crystal & space group & theory & result \\
\hline
RbMnBiTe & I4/mmm & r²SCAN & density 5.69 g/cc; decomposition energy (negative if stable) 158 meV atom⁻¹; atomization energy per atom 2.67 eV atom⁻¹; DOS at the Fermi level 0.40 per eV per atom \\
CuMnFeSe$_3$ & C222 & r²SCAN & largest site-resolved magnetic moment 3.76 μ_B; spontaneous magnetization 0.00 T; energy change from FM to the most stable non-FM ordering -410 meV per magnetic atom \\